Computed values

With DFT (r2SCAN), we obtain for TaNO (space group C2/m) (+2.4% biaxial strain in the (100) plane, other dimensions held) an average nearest-neighbour interatomic distance of 1.960 Å, a d_min(N–first shell) of 1.907 Å and a largest N–ligand distance in the first coordination shell of 2.310 Å.
With DFT (r2SCAN), we obtain for C3W2Zr2 (space group Imm2) (at the lattice parameters of Ti2W2C3) an average nearest-neighbour interatomic distance of 2.098 Å and a mean distance between the Zr site and its first-shell neighbors of 2.162 Å.
With DFT (r2SCAN), we obtain for OTi4 (space group Pm-3m) (at the lattice parameters of Zr4O) an average nearest-neighbour interatomic distance of 2.463 Å and a mean distance between the Ti site and its first-shell neighbors of 2.903 Å.
Calculations on Ba5Bi2OSe (space group P4/mmm) (on the lattice of Ba5Bi2OTe) with hybrid DFT (HSE06) yield an average nearest-neighbour interatomic distance of 3.184 Å and an average distance from the Se site to its 6 nearest neighbors of 3.536 Å.
With DFT (r2SCAN), we obtain for SrAuAs (space group P63/mmc) (on the lattice of SrAgAs) an average nearest-neighbour interatomic distance of 2.865 Å and an average distance from the Au site to its 3 nearest neighbors of 2.620 Å.
Calculations on CdMn3N (space group Pm-3m) (at the lattice parameters of Mn3ZnN) with DFT (r2SCAN) yield an average nearest-neighbour interatomic distance of 2.142 Å and an average distance from the Cd site to its 12 nearest neighbors of 2.797 Å.
Calculations on trigonal Se (space group P3121) (at 6 GPa) with r2SCAN+D3(BJ) (remark: doubtful: two programs disagree under rev-vdW-DF2) yield an average nearest-neighbour interatomic distance of 2.414 Å, a d_min(Se–first shell) of 2.414 Å and a largest Se–ligand distance in the first coordination shell of 2.414 Å.
Calculations on CsHS (space group P21/m) (under biaxial strain of +1% in the (010) plane, other dimensions fixed) with DFT (r2SCAN) yield an average nearest-neighbour interatomic distance of 1.979 Å, a d_min(S–first shell) of 1.344 Å and a largest S–ligand distance in the first coordination shell of 1.344 Å.
Calculations on NbRhZr2 (space group P4/mmm) (at the lattice parameters of Zr2NbAu) with DFT (r2SCAN) yield an average nearest-neighbour interatomic distance of 2.941 Å and an average distance from the Rh site to its 14 nearest neighbors of 3.133 Å.
Calculations on AgMg2Y3 (space group P4/mmm) (at the lattice parameters of Mg2Sc3Ag) with DFT (r2SCAN) yield an average nearest-neighbour interatomic distance of 3.037 Å and a mean distance between the Y site and its first-shell neighbors of 3.213 Å.
With r2SCAN+rVV10, we obtain for Ca2I2Te (space group R-3m) (at the lattice parameters of Sr2TeI2) an average nearest-neighbour interatomic distance of 3.209 Å and an average distance from the Ca site to its 6 nearest neighbors of 3.230 Å.
Calculations on wurtzite CdSe (space group P63mc) (under biaxial strain of +2% in the (10-10) plane, other dimensions fixed) with hybrid DFT (HSE06) yield an average nearest-neighbour interatomic distance of 2.688 Å, a d_min(Cd–first shell) of 2.688 Å and a largest Cd–ligand distance in the first coordination shell of 2.706 Å.
Calculations on CsCdYF6 (space group P312) (on the lattice of RbCdYF6) with DFT (r2SCAN) yield an average nearest-neighbour interatomic distance of 2.258 Å and an average distance from the Cs site to its 6 nearest neighbors of 2.910 Å.
With DFT (r2SCAN), we obtain for CoF6Na (space group R-3) (at the lattice parameters of NaIrF6) an average nearest-neighbour interatomic distance of 1.824 Å and an average distance from the Co site to its 6 nearest neighbors of 1.750 Å.
Calculations on HfIr3 (space group Pm-3m) (+0.75% [001]/[110] shear strain) with DFT (r2SCAN) yield an average nearest-neighbour interatomic distance of 2.780 Å, a d_min(Hf–first shell) of 2.780 Å and a largest Hf–ligand distance in the first coordination shell of 2.795 Å.
Calculations on GeMgN2 (space group I-42d) (under biaxial strain of -3.6% in the (110) plane, other dimensions fixed) with DFT (r2SCAN) yield an average nearest-neighbour interatomic distance of 1.879 Å, a d_min(Mg–first shell) of 2.016 Å and a largest Mg–ligand distance in the first coordination shell of 2.030 Å.